Hf2IrCo2 (100) in #127, 9.9 Å film by PBEsol+SOC (remark: doubtful: it includes the strain energy of another functional's geometry) -> γ_surf 2.75 J m⁻²
Sr3Cu2O5 (010) in #71, 7.8 Å film by vdW-DF-cx (remark: doubtful: it includes the strain energy of another functional's geometry) -> γ_surf 1.26 J m⁻²
Ti2Mo3 (11-20) in #166, 8.8 Å film by r2SCAN meta-GGA -> γ_surf 2.49 J m⁻²
Y3Ru2Zn (101) in #123, 12.9 Å film by HISS (remark: doubtful: it includes the strain energy of another functional's geometry) -> γ_surf 1.70 J m⁻²
Ca3Co4Ga2 (010) in #12, 6.1 Å film by MACE-MPA-0 (machine-learned potential) -> γ_surf 1.09 J m⁻²
CaMg5Ag2 (010) in #71, 13.0 Å film by DFT (PBEsol) -> γ_surf 0.80 J m⁻²
Mg3La3Pd2In in P-62m, (10-10) surface, 13.0 Å film by r2SCAN meta-GGA -> γ_surf 0.99 J m⁻²
Sc4CNO2 in I4/mmm, (100) surface, 9.0 Å film by MS1 (remark: doubtful: it includes the strain energy of another functional's geometry) -> γ_surf 1.11 J m⁻²
Sr2CeO4 in Pbam, (010) surface, 15.4 Å film by PET-OMat-S (machine-learned potential) -> γ_surf 0.78 J m⁻²
Hg2SeTe (100) in #31, 4.5 Å film by LAK (remark: doubtful: it includes the strain energy of another functional's geometry) -> γ_surf 0.12 J m⁻²
Ba2SbSnP (100) in #11, 22.1 Å film by r2SCAN meta-GGA -> γ_surf 0.30 J m⁻²
TiTaNi2Si2 (010) in #38, 3.9 Å film by DFT (PBEsol) -> γ_surf 2.35 J m⁻²
MgLaCu2 (10-10) in #194, 4.0 Å film by HSE03 (remark: doubtful: it includes the strain energy of another functional's geometry) -> γ_surf 1.20 J m⁻²
BaMoSbO6 (11-20) in #149, 10.8 Å film by DFT (PBEsol) -> γ_surf 0.48 J m⁻²
FeRhS4 (010) in #14, 8.2 Å film by HSE06 hybrid DFT (remark: doubtful: it includes the strain energy of another functional's geometry) -> γ_surf 0.48 J m⁻²
cadmium(II) oxide (CdO) in #194, (0001) facet, 9.5 Å film by DFT (PBEsol) -> γ_surf 0.56 J m⁻²; vs measured: CdO (Fm-3m): mean surface energy = 0.5 J/m² (rough surface enthalpy from heat of dissolution of powder, heat of solution calorimetry)
ScHfIrPd (110) in #216, 4.6 Å film by r2SCAN+SOC (remark: doubtful: it includes the strain energy of another functional's geometry) -> γ_surf 1.50 J m⁻²
Ti4GeSi (101) in #124, 3.9 Å film by N12 (remark: doubtful: it includes the strain energy of another functional's geometry) -> γ_surf 2.29 J m⁻²
magnesium nitride (Mg3N2) in #194, (10-10) facet, 12.0 Å film by LAK (remark: doubtful: it includes the strain energy of another functional's geometry) -> γ_surf 1.39 J m⁻²
TaNbInC in P-6m2, (11-20) surface, 7.9 Å film by DFT (PBEsol) -> γ_surf 2.56 J m⁻²
Ta4SnC2P (11-20) in #187, 8.1 Å film by WC (remark: doubtful: it includes the strain energy of another functional's geometry) -> γ_surf 2.66 J m⁻²
SrBe2P2 (100) in #139, 9.1 Å film by HSE06 hybrid DFT -> γ_surf 1.10 J m⁻²
gamma-nickel (110), 3.7 Å film by r2SCAN meta-GGA (remark: doubtful: it includes the strain energy of another functional's geometry) -> γ_surf 2.46 J m⁻²; vs measured: Ni (Fm-3m): mean surface energy = 1.9 J/m² (at high temperature, weighted wire creep)
Mg5Sc4 (100) in #139, 9.4 Å film by HSE06 hybrid DFT (remark: doubtful: it includes the strain energy of another functional's geometry) -> γ_surf 1.06 J m⁻²
Sn5As4P (100) in #139, 4.0 Å film by DFT (PBEsol) -> γ_surf 0.46 J m⁻²
Cd3SSeTe (10-10) in #186, 11.3 Å film by mBEEF (remark: doubtful: it includes the strain energy of another functional's geometry) -> γ_surf 0.21 J m⁻²
TaIrGe in F-43m, (110) surface, 8.4 Å film by SG4 (remark: doubtful: it includes the strain energy of another functional's geometry) -> γ_surf 2.68 J m⁻²
Sr4IrAu (101) in #123, 4.2 Å film by DFT-LDA (remark: doubtful: it includes the strain energy of another functional's geometry) -> γ_surf 0.73 J m⁻²
Ti3Se4 in C2/m, (010) surface, 3.5 Å film by DFT (PBEsol) -> γ_surf 0.66 J m⁻²
Hf4CN3 (10-10) in #164, 10.9 Å film by PET-MAD-S 1.6 (machine-learned potential) -> γ_surf 2.63 J m⁻²
Ti2Ru3Ni2Al3 (110) in #99, 8.5 Å film by DFT (PBEsol) -> γ_surf 2.28 J m⁻²
NbCo6Al5 (010) in #65, 12.2 Å film by DFT (PBEsol) -> γ_surf 2.04 J m⁻²